a-InGaZnO$_{4}$ at a low density of 5.24 g/cm³, O atom (bonded to 2 Ga and 1 Zn; 3.38 Å from the defect) at interstitial H (charge -1; as H on metal; nearest metals In at 1.7 Å, Ga at 3.1 Å, Ga at 3.5 Å, Zn at 3.7 Å and Ga at 3.7 Å) by DFT-r2SCAN (remark: such values missed their lab check; a learned potential made the glass; usually not the lowest form at this charge) → ¹⁷O quadrupole coupling C_Q (eQV_zz/h) 4.56 MHz, η$_{Q}$ 0.30